Calculated properties

Crystal	Space group	System	Method	Remark	Result	observed
(20$\bar{2}$1)-oriented Al$_{3}$MnTa$_{2}$ surface	P6$_{3}$/mmc	-	r²SCAN	-	surface energy σ 2.11 J/m²	-
Ni$_{3}$Li$_{2}$F$_{8}$	C2/m	-	r²SCAN+U	-	crystal density 3.92 g/cm³; E$_{hull}$ (compound itself excluded from the hull) 41 meV/atom	-
Hf$_{3}$Si$_{2}$	P4/mbm	-	r²SCAN+rVV10, for the best-conducting or the mean polarisation	above a zero of ε1 at 1.21 eV that is too damped to count	lowest plasmon energy for the most conductive or the average polarisation 18.54 eV	-
(041)-oriented AuK$_{3}$Te surface	Cmcm	-	r²SCAN	-	surface energy σ 0.19 J/m²	-
LiNbO3-type SnZnO$_{3}$	R3c	-	Boltzmann equation in the hybrid HSE06	-	relative weight of the Wigner coherence term in κ$_{lat}$ at 300 K (BTE with the HSE06 hybrid functional) 5.53 %; κ$_{L}$ anisotropy (max/min) at 300 K from the HSE06 phonon BTE 1.15; HSE06 Boltzmann-transport lattice thermal conductivity κ$_{l}$ along the poorest-conducting direction at 300 K 7.32 W m⁻¹ K⁻¹; average fractional linewidth Γ/ω at T = 300 K from the HSE06 phonon BTE 2.44 %; average lattice thermal conductivity at 300 K (HSE06) 7.67 W m⁻¹ K⁻¹	-
Zn$_{6}$RhMn	Fm$\bar{3}$m	-	r²SCAN	-	daylight transmittance at a film thickness of 200 nm 0.00 %	-
HfIn$_{2}$S$_{3}$	P2$_{1}$/m	-	rev-vdW-DF2	-	average volume per atom 24.5 A^3/atom	-
Al$_{5}$GaTi$_{4}$	P4/m	spin-orbit: if heavy	r²SCAN	-	logarithmic average phonon frequency ω$_{log}$ in r2SCAN, including any spin-orbit correction 25.7 meV; electron–phonon coupling constant times mean square phonon energy (r2SCAN, including any spin–orbit correction) 230 meV²	-
Ta$_{6}$SiC$_{3}$	P2$_{1}$/m	-	r²SCAN, for the best-conducting or the mean polarisation	above a zero of ε1 at 1.22 eV that is too damped to count	lowest plasmon energy for the most conductive or the average polarisation 22.24 eV	-
LuB2C2	P4/mbm	-	r²SCAN	-	total magnetic moment per atom 0.00 μB/atom	-
Ho3TlN	Pm-3m	-	r²SCAN	-	633 nm reflectivity contrast between light polarizations 0 points	-
In$_{3}$AgSb$_{2}$Te$_{2}$	P$\bar{4}$m2	-	r²SCAN	-	shear modulus μ 18 GPa; Young's modulus 46 GPa	-
Ni$_{4}$Fe	I4/m	-	phonons alone in PBEsol, with the spins held in order, at 300 K	-	phonon-limited electrical resistivity at 300 K 2.26 μΩ·cm; electron MFP for e-ph scattering ℓ$_{e}$-ph(300 K) 67.1 nm	Ni4Fe (Fm-3m): resistivity 16 μΩ cm
GaInO$_{3}$ II	-	temperature: 300, mass of: Ga, mass: 190.0	Boltzmann equation in r²SCAN, with Ga's mass set to 190	-	wave-like tunneling fraction of the lattice thermal conductivity at 300 K from the Boltzmann transport equation in r2SCAN with the mass of one element altered 1.32 %; four-phonon contribution to the total scattering rate of heat-carrying phonons at 300 K with one element's mass modified (BTE, r2SCAN) 3.7 %; phonon mean free path at 50% cumulative lattice thermal conductivity at 300 K (BTE, r2SCAN, one element's mass changed) 110.0 nm; κ$_{ph}$,a (300 K, r2SCAN BTE, modified mass for one atomic species) 22.64 W m⁻¹ K⁻¹; κ$_{L}$ along b at 300 K (r2SCAN, phonon BTE, modified mass for one element) 22.64 W m⁻¹ K⁻¹; r²SCAN Boltzmann transport lattice thermal conductivity κ$_{lat}$ along c at 300 K with an artificial mass for one element 18.79 W m⁻¹ K⁻¹	-
Zn$_{2}$Zr$_{4}$O	P4/mmm	-	anisotropic Eliashberg theory in r²SCAN	-	r2SCAN superconducting critical temperature from the anisotropic Eliashberg equations 0.7 K	-
Nb$_{5}$Si$_{2}$As	I4/mcm	-	r²SCAN	-	crystal density 7.62 g/cm³; E$_{hull}$ (compound itself excluded from the hull) -1 meV/atom; E$_{coh}$ 6.24 eV/atom; Fermi-level density of states 0.50 per eV per atom	-
Cu2ZnGeTe2S2	Pmn21	-	r²SCAN with independent particles and HSE06's gap, at long wavelengths	-	long-wavelength birefringence in the independent-particle approximation 0.094; static refractive index in the independent-particle approximation 2.96	-
In$_{3}$Se$_{4}$	R$\bar{3}$m	wavelength: 633, thickness: 10	r²SCAN, from the optical spectrum	-	Drude plasma frequency 3.31 eV	-
Tl2PdSe2	Pbam	-	r²SCAN+rVV10	-	average volume per atom 25.4 A^3/atom	-
Bi2TiO5	Cmc21	-	r²SCAN with independent particles and HSE06's gap	-	Abbe number V$_{d}$ 22.6; polarization anisotropy of the absorption onset 0.52 eV; high-frequency dielectric constant ε$_{∞}$ in the independent-particle approximation 4.89; maximum theoretical power conversion efficiency (PCE) of a solar absorber layer 500 nm thick 0.1 %; α(589 nm) 0.00 per μm	-
inverse spinel NiFe2O4	Imma	(110) surface	r²SCAN	-	surface energy σ 1.45 J/m²	-
Y$_{2}$BaF$_{8}$	C2/m	-	r²SCAN	-	ΔH$_{f}$ -4.44 eV/atom	-
G-phase Ni$_{16}$V$_{6}$Si$_{7}$	-	-	r²SCAN	-	ΔH$_{f}$ -0.50 eV/atom	-
(111)-oriented Co$_{6}$Ta$_{2}$B surface	Fm$\bar{3}$m	-	r²SCAN	-	surface energy σ 2.61 J/m²	-